Computed values

optB88-vdW//rev-vdW-DF2 gives CH3OH* → CH3* + OH* on CO/Ir(111) (CO precoverage = 3.9 nm⁻²) (supercell area of 1.03 nm²) (remark: not checked against measurements) a reaction energy for separately adsorbed reactants and products of 0.13 eV. r2SCAN+rVV10//rev-vdW-DF2 gives the reaction Ni(CH3N(CH3)CH2C(CH3)O)* → Ni* + CH3N(CH3)CH2C(CH3)O* on Al-terminated Ni2Al3(10-11) (remark: this method puts whole depositions too far uphill) a reaction energy for separately adsorbed reactants and products of -0.16 eV. rev-vdW-DF2 gives the reaction NO* → N* + O* on Rh(100) (remark: not checked against measurements) a reaction energy for separately adsorbed reactants and products of -0.97 eV. r2SCAN+rVV10//rev-vdW-DF2 gives CCHCHCHCHC(ads) → CCHCHCCHC(ads) + H(ads) on RuAl(110) with mixed Al/Ru termination (remark: not checked against measurements; the slab's lower magnetic state isn't used) a reaction energy for separately adsorbed reactants and products of 0.05 eV. RPBE//r2SCAN+rVV10 gives the reaction Si2H5* → SiH2* + SiH3* (decomposition of an adsorbed fragment; the group's SiH3 moves to a surface Ge atom that is bonded to its site, and its Si atom bonds to a surface Ge atom that is bonded to its site) at neighbouring atoms of two dimers in one row (Ge-Si2H5 and Ge-H) on Ge(001)-(2×1), bare except at the reaction site (2.56 nm² supercell) (remark: not checked against measurements) a ΔEr (product at best site found) of 0.06 eV.